Q: What does r2SCAN meta-GGA give for NbMo(110) surface in Fd$\bar{3}$m, no. 227 (slab: large)?
A: The ΔE_C* (r2SCAN) is 0.88 eV, the ΔE_O* (r2SCAN) is -2.20 eV and the r²SCAN adsorption energy difference ΔE_C* − ΔE_O* is 3.077 eV.

Q: What does r2SCAN meta-GGA give for NbMo$_2$ in Fmmm, no. 69 (remark: +1.36 eV and +0.70 eV on other faces)?
A: The ΔE_C* (r2SCAN) is 1.12 eV.

Task: estimate the r2SCAN meta-GGA result for MnFe$_4$Ga(0001) surface in P3m1, no. 156 (slab: large).
Answer: ΔE_C* (r2SCAN) 1.64 eV, ΔE_O* (r2SCAN) -0.97 eV and r²SCAN adsorption energy difference ΔE_C* − ΔE_O* 2.608 eV

Q: What does r2SCAN meta-GGA give for YRh2 in Fd-3m (remark: +1.30 eV and +1.26 eV on other faces)?
A: The ΔE_C* (r2SCAN) is 0.87 eV.